Calculated properties

Ba2CuHgS4 (P4/mmm, #123), neutral vacant mercury site, 32-atom simulation cell, with respect to the elemental phases / r2SCAN meta-GGA / formation enthalpy: 1.56 eV
Hf2Ti4C3N3 (Cm), neutral C vacancy (next to 1 Hf and 5 Ti), 36-atom cell, from the pure elements / r2SCAN meta-GGA / formation enthalpy: 1.30 eV